{"formula": "Sb2Se2S", "sg": "R-3m", "xc": "r2SCAN+rVV10", "net magnetic moment [μB/atom]": 0.00}
{"formula": "tetragonal Ti-Nb-Cu-Zn compound Ti2Nb2CuZn", "sg": "P4mm", "xc": "r²SCAN", "net magnetic moment [μB/atom]": 0.00}
{"formula": "monoclinic Al2Se2Te", "sg": "Cc", "xc": "HSE06+D3", "net magnetic moment [μB/atom]": 0.00}
{"formula": "orthorhombic ClLuSe", "sg": "Pmmn", "xc": "r2SCAN+rVV10", "net magnetic moment [μB/atom]": 0.00}
{"formula": "α-dirhodium trioxide", "xc": "r²SCAN", "net magnetic moment [μB/atom]": 0.00}
{"formula": "B2 MgAg", "sg": "Pm-3m", "xc": "r²SCAN", "net magnetic moment [μB/atom]": 0.00}
{"formula": "HfNb4Sb3Te", "sg": "Cm", "xc": "r²SCAN", "net magnetic moment [μB/atom]": 0.00}
{"formula": "tetragonal F4Lu2S", "sg": "P4/mbm", "xc": "r²SCAN", "net magnetic moment [μB/atom]": 0.00}
{"formula": "tetragonal Ba-Pt-Hg compound BaPtHg", "sg": "P4/nmm", "xc": "r²SCAN", "net magnetic moment [μB/atom]": 0.00}
{"formula": "cubic Mo-Al compound MoAl12", "sg": "Im-3", "xc": "r²SCAN", "net magnetic moment [μB/atom]": 0.00}
{"formula": "rhombohedral CCl2Sc2", "sg": "R3m", "xc": "r2SCAN+rVV10", "net magnetic moment [μB/atom]": 0.00}
{"formula": "triclinic cesium cadmium oxide Cs10Cd2O7", "sg": "P-1", "xc": "r²SCAN", "net magnetic moment [μB/atom]": 0.00}
{"formula": "monoclinic cesium tantalum niobium sulfide CsTaNbS4", "sg": "Pm", "xc": "r²SCAN", "net magnetic moment [μB/atom]": 0.00}
{"formula": "orthorhombic cesium zirconium niobium telluride Cs2Zr11NbTe8", "sg": "Pmma", "xc": "r²SCAN", "net magnetic moment [μB/atom]": 0.00}
{"formula": "CaYAu", "sg": "F-43m", "xc": "r²SCAN", "net magnetic moment [μB/atom]": 0.00}
{"formula": "NaLaFeH6", "sg": "F-43m", "xc": "r²SCAN", "net magnetic moment [μB/atom]": 0.00}